Q: What does optB88-vdW//rev-vdW-DF2 give for *H<sub>2</sub>O<sub>2</sub> → *OOH + *H on PF<sub>3</sub>*-precovered Rh(111), 3.0 PF<sub>3</sub>* nm⁻² (A = 1.01 nm²) (remark: the same calculation in rev-vdW-DF2 missed its lab check on clean surfaces' barriers; only an estimate, as no saddle converged; further bonds break past the saddle)?
A: The activation energy from the adsorbed reactant is 0.50 eV.

Q: What does rev-vdW-DF2 give for the reaction NiCp(NO)* → Ni(Cp)* + NO* on Al/Ni-terminated NiAl(110) precovered with 6.4 CH3 per nm² (A = 0.94 nm²) (remark: this method missed its lab check on clean surfaces' barriers; the saddle has no imaginary mode on a rigid slab)?
A: The activation energy from the adsorbed reactant is 0.79 eV, the E<sub>TS</sub> − E(gas-phase reactant) is -0.85 eV and the ΔΔE_TS (covered − clean, each vs. gas phase) is 0.66 eV.

Task: estimate the rev-vdW-DF2 result for the elementary step Al(C<sub>2</sub>H<sub>5</sub>)<sub>3</sub>* ⟶ Al(C<sub>2</sub>H<sub>5</sub>)<sub>2</sub>* + C<sub>2</sub>H<sub>5</sub>* on RuAl(100) (Al termination) precovered with 7.4 CO/nm² (A = 1.07 nm²) (remark: this method missed its lab check on clean surfaces' barriers; the layer rearranges into a lower form than its reference; the barrier may be too high, as the path starts above the reactants' lowest state; the surface itself rearranges; the layer rearranges into a higher form than its reference, and a lower one may exist; an earlier saddle may be higher).
Answer: activation energy from the adsorbed reactant 0.64 eV

Q: What does r2SCAN+rVV10//rev-vdW-DF2 give for the reaction N2H4* → NH2NH* + H* on Ru(10-15) precovered with 5.9 C2H5 per nm² (1.35 nm² cell) (remark: the same calculation in rev-vdW-DF2 missed its lab check on clean surfaces' barriers; the layer has a lower arrangement that the search missed; the barrier may be too high, as the path starts above the reactants' lowest state; the search may have missed a lower arrangement of the layer)?
A: The activation energy from the adsorbed reactant is 0.73 eV and the ΔΔE_TS (covered − clean, each vs. gas phase) is 1.07 eV.

Q: What does rev-vdW-DF2 give for the reaction Ni(CH2CHCH2)(Cp)* → Ni(CH2CHCH)(Cp)* + H* on Ni-terminated δ-Ni2Si(100) (axes b < a < c) precovered with 22.9 Ni per nm² (A = 1.05 nm²) (remark: this method missed its lab check on clean surfaces' barriers; an adsorbate's ring lies on the surface, and has nearly left its metal; an adsorbed state may be short-lived; the barrier may be too high, as the path starts above the reactants' lowest state; the program warned about an electronic state)?
A: The activation energy from the adsorbed reactant is 0.41 eV.

Task: estimate the optB88-vdW//rev-vdW-DF2 result for the reaction Co(acac)3* → Co(CH3C(O)CHC(CH2)O)(acac)2* + H* on Co/Si-terminated CoSi(100) precovered with 14.1 Si per nm² (1.56 nm² cell, acac: acetylacetonate) (remark: the same calculation in rev-vdW-DF2 missed its lab check on clean surfaces' barriers; the surface itself rearranges).
Answer: activation energy from the adsorbed reactant 1.13 eV, E<sub>TS</sub> − E(gas-phase reactant) -0.06 eV and ΔΔE_TS (covered − clean, each vs. gas phase) 1.44 eV

Q: What does optB88-vdW//rev-vdW-DF2 give for the reaction Zr(MeCp)2* → Zr(cyclo[C(CH2)CHCHCHCH])(MeCp)* + H* on Al-terminated D023-ZrAl3(110) (remark: the same calculation in rev-vdW-DF2 missed its lab check)?
A: The activation energy from the adsorbed reactant is 1.28 eV.

Task: estimate the r2SCAN+rVV10//rev-vdW-DF2 result for the reaction CH3CH2OH* → CH3CHOH* + H* on Mo(110) precovered with 1.7 PhEt per nm² (1.75 nm² cell, PhEt: ethylbenzene) (remark: the same calculation in rev-vdW-DF2 missed its lab check on clean surfaces' barriers; the search may have missed a lower arrangement of the layer).
Answer: activation energy from the adsorbed reactant 0.64 eV and activation energy of the reverse reaction from the separately adsorbed products 1.19 eV

Q: What does RPBE//rev-vdW-DF2 give for the reaction Cu(dmap)2* → Cu(dmap)* + dmap* on Al-terminated θ-CuAl2(001) (dmap: 1-dimethylamino-2-propoxide) (remark: a bond is so stretched that an adsorbate may be little more than its pieces)?
A: The activation energy from the adsorbed reactant is 0.06 eV.

Task: estimate the optB88-vdW//rev-vdW-DF2 result for SiClF<sub>3</sub>(ads) → SiClF<sub>2</sub>(ads) + F(ads) on HfSi(210) (Si termination, b < c < a setting) (remark: the same calculation in rev-vdW-DF2 missed its lab check; DFT didn't follow the whole path).
Answer: activation energy from the adsorbed reactant 0.28 eV and E<sub>TS</sub> − E(gas-phase reactant) -0.25 eV

Task: estimate the r2SCAN+rVV10//rev-vdW-DF2 result for the reaction PF* → F* + P* on Ni/Si-terminated NiSi(010) (axes b < a < c) (remark: the same calculation in rev-vdW-DF2 missed its lab check).
Answer: activation energy from the adsorbed reactant 0.91 eV

Task: estimate the r2SCAN+rVV10//rev-vdW-DF2 result for the reaction RhF6* → RhF5* + F* on Al/Rh-terminated RhAl(110) precovered with 15.8 Rh per nm² (1.01 nm² cell) (remark: the same calculation in rev-vdW-DF2 missed its lab check on clean surfaces' barriers; the surface itself rearranges; may include the slab's own magnetism; the program warned about an electronic state).
Answer: activation energy from the adsorbed reactant 0.27 eV

Task: estimate the r2SCAN+rVV10//rev-vdW-DF2 result for Br loss from MoBr<sub>4</sub>* to give MoBr<sub>3</sub>* and Br* on the Si-terminated (110) facet of Mo<sub>3</sub>Si already carrying 7.4 Cl adatoms per nm² (A = 1.35 nm²) (remark: the same calculation in rev-vdW-DF2 missed its lab check on clean surfaces' barriers; the layer rearranges into a higher form than its reference, and a lower one may exist).
Answer: activation energy from the adsorbed reactant 0.24 eV

Task: estimate the optB88-vdW//rev-vdW-DF2 result for the splitting of surface-bound SiH<sub>3</sub>Cl into surface-bound SiH<sub>3</sub> and one chlorine adatom on the Si termination of C54-TiSi<sub>2</sub>(111) precovered with CH<sub>3</sub>CH(CH<sub>3</sub>)O at an areal density of 4.4 nm⁻² (A = 1.36 nm²) (remark: the same calculation in rev-vdW-DF2 missed its lab check on clean surfaces' barriers; the surface itself rearranges; the layer rearranges into a lower form than its reference; an adsorbed state may be short-lived; the layer has a lower arrangement that the search missed; the saddle has no imaginary mode on a rigid slab; counts from the reactant's rearranged layer; the top may be too high, as its layer is in a higher form than the reactant's; the search may have missed a lower arrangement of the layer; further bonds break past the saddle).
Answer: activation energy from the adsorbed reactant 0.97 eV

Q: What does rev-vdW-DF2 give for the reaction PtO(Cp)* → Pt(Cp)* + O* on Pt(111) (remark: this method missed its lab check; an adsorbate's ring lies on the surface, and has nearly left its metal)?
A: The activation energy from the adsorbed reactant is 0.38 eV.

Q: What does RPBE//rev-vdW-DF2 give for the reaction Hf(MeCp)(CH3)* → Hf(MeCp)* + CH3* on Hf/N-terminated HfN(100)?
A: The activation energy from the adsorbed reactant is 0.99 eV.